Computed values

Formula	Space group	Case	expt.	Theory	Remark	Result
Ag2PbBr4	C2/m	-	-	HSE06 hybrid DFT	doubtful: it includes the strain energy of another functional's geometry	formation energy -0.7 eV/atom
Sc$_2$Cu$_2$Al$_2$InSn	Cmmm	-	-	rev-vdW-DF2	-	density of states within about 0.4 eV of the Fermi level 0.459 states/eV per atom
Sc$_2$GaAl$_2$N$_5$	R3m	V$_{Sc}$ (q = 0) (site 2 of 2), 40-atom cell, chemical potentials of the pure elements	-	GGA-PBEsol	doubtful	formation energy 8.7 eV
gallium monosulfide	C2/m	atomically thin sheet, 3-layer-thick film	GaS (P63/mmc): ionisation energy 6.5 eV	DFT-LDA	-	ionization energy 5.9 eV
InAl$_5$Sb$_6$	Pm	V$_{In}$ (q = 0), 48-atom cell, chemical potentials of the pure elements	-	DFT-LDA	doubtful: it includes the strain energy of another functional's geometry	formation energy 2.7 eV
(110) CrFeSb$_4$ surface	P2/m	8.3 Å thick layer	-	GGA-PBEsol	-	density of states within about 0.2 eV of the Fermi level 0.751 states/eV per atom; spin polarisation near the Fermi level -16.05 %; largest spin moment on one atom 2.951 μB
Ta$_5$Mo$_4$	I4/mmm	-	-	GGA-PBEsol	-	elastic constant C33 412.4 GPa; elastic constant C44 79.26 GPa; Poisson's ratio (Hill average) 0.329; longitudinal speed of sound in a polycrystal 5.011 km/s; transverse speed of sound in a polycrystal 2.528 km/s; elastic Debye temperature 331.5 K
(100) NbW$_2$ surface	Cmmm	4.8 Å thick layer	-	GGA-PBEsol	-	work function 4.0 eV
Au$_2$InSn	-	(11-20)-oriented slab, around 8 Å in thickness, indices relative to the ordered structure's axes	-	HSE06 hybrid DFT	-	calculated band gap 0.0 eV
SrCuZn$_3$	Cmcm	-	-	r2SCAN meta-GGA	-	volume 19 Å³/atom
Sr$_3$CaY$_2$O$_6$	Cm	-	-	GGA-PBEsol	-	density of states within about 0.4 eV of the Fermi level 0.215 states/eV per atom; energy of mixing from Ca2YO3 and Sr2YO3 in the P-3m1 structure 9.877 meV/atom
In5N2AsSb2	Cm	(010) surface, 6.0 Å film	-	r2SCAN meta-GGA	-	mean distance to the nearest neighbour 2.319 Å; distance between the film's outermost nuclei 5.149 Å; shortest distance between two atoms 2.078 Å
CaYPt2	Fm-3m	Ir substituting for Pt, 1 in 16	-	r2SCAN meta-GGA	-	lattice constant a 6.923 Å; mean distance from the doped site to its 8 nearest neighbours 2.971 Å; change in volume per atom -0.276 %
ordered K$_{2.5}$Li$_{0.5}$As	R-3m	-	-	MACE-MPA-0 (machine-learned potential)	-	elastic constant C44 4.35 GPa; highest zone-centre vibration of the computed cell 467.5 cm⁻¹; Poisson's ratio (Hill average) 0.294; longitudinal speed of sound in a polycrystal 3.349 km/s; transverse speed of sound in a polycrystal 1.810 km/s; elastic Debye temperature 187.2 K
Ca$_2$PbBr$_6$	-	atomically thin sheet	-	HSEsol	-	ionization energy 7.8 eV
B4As3P	P63mc	-	-	HSE06 hybrid DFT	-	formation energy -0.2 eV/atom